Computed values

Formula & Theory & Result \\
\hline
O adlayer on a monolayer Pt film atop Os on Ru(0001) under an imposed strain of +5.5% & PET-MAD (a learned potential) & O adsorption energy at 1/4 ML -1.91 eV; O adsorption energy from 1/4 to 1/2 ML -1.39 eV; O adsorption energy from 1/2 to 1 ML -0.474 eV; upright O vibration at 1/4 ML 387 cm⁻¹ \\
O adsorbed on a Ni/Cu/Ni(111) sandwich structure strained by +3.5% & the mean of r2SCAN and BEEF-vdW & O adsorption energy at 1/4 ML -2.75 eV; O adsorption energy from 1/4 to 1/2 ML -1.84 eV; O adsorption energy from 1/2 to 1 ML -0.3 eV; upright O vibration at 1/4 ML 472 cm⁻¹; energy of swapping the top two layers under oxygen 0.39 eV/atom \\
+6%-strained molybdenum (110) surface with adsorbed O atoms & r2SCAN (our DFT code) & O adsorption energy at 1/4 ML -4.23 eV; O adsorption energy from 1/4 to 1/2 ML -4.18 eV; O adsorption energy from 1/2 to 1 ML -3.60 eV; upright O vibration at 1/4 ML 444 cm⁻¹ \\
+2.8%-strained iridium (111) surface with adsorbed O atoms & BEEF-vdW (VASP, free layers: 2, layers: 4) & O adsorption energy at 1/4 ML -1.76 eV; change in work function at 1/4 ML 0.06 eV; upright O vibration at 1/4 ML 416 cm⁻¹ \\